Task: estimate the GW (G0W0 from r2SCAN) result for GaSiTe3 (C2/m).
Answer: calculated E_gap 0.81 eV

Task: estimate the HSE result for Ti6C3N2 (C2/m, monoclinic) (ε_biax = -3% in the (010) plane).
Answer: calculated E_gap 0.00 eV

Task: estimate the HSE result for Nb2Ga (I4/mmm, tetragonal).
Answer: calculated E_gap 0.00 eV

Q: What does r2SCAN50 give for antiperovskite Ca3SnO (Pm-3m, cubic)?
A: The calculated E_gap is 2.41 eV.

Q: What does DFT-LDA give for Sn2Hg3Se2Te3 (Imm2, orthorhombic)?
A: The calculated E_gap is 0.00 eV.

Task: estimate the WC result for Mn (Fm-3m) (at 10 GPa).
Answer: calculated E_gap 0.00 eV
In experiments on Mn (β, P4132) at ambient pressure, the band gap is 0 eV (metallic, no gap).

Task: estimate the DFT-LDA result for Hf4GaSe8 (F-43m, cubic).
Answer: calculated E_gap 0.00 eV

Task: estimate the HSE result for MgZn6Se5Te2 (R3m, rhombohedral).
Answer: calculated E_gap 1.27 eV